DFT results

Compound; Space group; System; Theory; Remark; Substitution energy E_sub [eV]
WAl12; Im-3; Zr substituting for Al, 1 in 24; HSE06; -; -0.01
V7Pt; Im-3m; Ni replacing Pt, substitution level 1/4; MS-PBEl; doubtful: it includes the strain energy of another functional's geometry; 1.76
Mg3Zn4Se7; R3m; S substituting for Se (site 7 of 7), 1 in 21; SevenNet-l3i5 (machine-learned potential); -; -0.39
TiW7; Im-3m; Hf replacing Ti, substitution level 1/4; PET-OMAD-S (machine-learned potential); -; 0.57
Y2Co3Ge; R-3m; Zr replacing Y, substitution level 1/8; PBEsol; -; -0.25
γ′-TaCo3; -; Ca replacing Ta, substitution level 1/8; HSE06; -; 3.81
La2Ir4RhGe3; C222; Pt replacing Ir (site 1 of 3), substitution level 1/12; r2SCAN-L; doubtful: it includes the strain energy of another functional's geometry; -0.06
Y2Pd3RhGe4; C222; Ni substituting for Pd (4-fold site), 1 in 9; PET-OMat-S (machine-learned potential); -; 0.41
BaAg4As2; P42/mnm; S substituting for As, 1 in 8; PET-OMat-S (machine-learned potential); -; -0.63
Ni3Zn4; P63/m; Au replacing Zn (next to 9 Ni and 3 Zn), substitution level 1/16; PET-OMat-S (machine-learned potential); -; 0.44
Ba2CuZnO4; P4/mmm; Li replacing Cu, substitution level 1/4; PBEsol; -; -2.12
NbSnS3Se; P3m1; P substituting for S (site 6 of 6), 1 in 18; SevenNet-0 (machine-learned potential); doubtful: it includes the strain energy of another functional's geometry; 0.74
CaRh6As4; P-6m2; Bi substituting for As (9-fold site), 1 in 12; optB88-vdW; doubtful: it includes the strain energy of another functional's geometry; 2.20
tungsten digermanide; I4/mmm; Li replacing Ge, substitution level 1/18; r2SCAN; doubtful: it includes the strain energy of another functional's geometry; -0.22
gold; -; substitutional Ge impurity, substitution level 1/27; HSE06; doubtful; 0.24
TaIr5Al4; P4/mmm; Ti replacing Ta, substitution level 1/4; SevenNet-l3i5 (machine-learned potential); -; -0.60
indium(III) antimonide; -; Na replacing In, substitution level 1/16; PBEsol; doubtful; 1.02
Ta3W13; Amm2; Hf replacing Ta (next to 2 Ta and 6 W), substitution level 1/6; HSE06; -; 0.77
Ag5Sn2; P-1; Zn replacing Ag (next to 8 Ag and 4 Sn), substitution level 1/20; PBEsol; -; 0.12
Mo3SnS7Te; P3m1; Cr replacing Mo (site 1 of 3), substitution level 1/9; HSE06; doubtful: it includes the strain energy of another functional's geometry; 1.54
Ba3Ir4Ge16; Fmmm; Y replacing Ba (18-fold site), substitution level 1/6; PET-OMAD-S (machine-learned potential); -; 0.56
Sn2Ge9Si; P3m1; Ga substituting for Ge (site 7 of 9), 1 in 36; r2SCAN+rVV10; doubtful; -0.09
D0c Pt3Al; -; Na replacing Al, substitution level 1/8; HSE06; -; 3.22
L12 Ni3Fe; Pm-3m; Zn replacing Fe, substitution level 1/8; SevenNet-0 (machine-learned potential); -; -0.35
Mn5Si3-type Y5Si3; -; Sb replacing Si, substitution level 1/12; LDA; doubtful: it includes the strain energy of another functional's geometry; -0.83
rocksalt indium(II) telluride; -; I replacing Te, substitution level 1/16; HSE06; doubtful: it includes the strain energy of another functional's geometry; 0.28
CrFe3Sb4; P-3m1; Bi replacing Sb (next to 3 Cr and 3 Fe), substitution level 1/16; r2SCAN+rVV10; doubtful: it includes the strain energy of another functional's geometry; 0.25
Ti4Pt4GeSi3; I-42m; As substituting for Si (site 2 of 2), 1 in 6; r2SCAN; -; 1.06
Zr5Pb3O; P63/mcm; Cl replacing O, substitution level 1/4; LDA; doubtful: it includes the strain energy of another functional's geometry; 2.94
Mg3Pb4S3Se4; Cm; As replacing Se (site 4 of 4), substitution level 1/12; SevenNet-l3i5 (machine-learned potential); -; 1.33
Mg5IrPd4; P4/mmm; Cu replacing Ir, substitution level 1/4; SOGGA; doubtful: it includes the strain energy of another functional's geometry; 0.06
La4InGa2; R-3m; Mg replacing In, substitution level 1/4; LDA; doubtful: it includes the strain energy of another functional's geometry; 0.58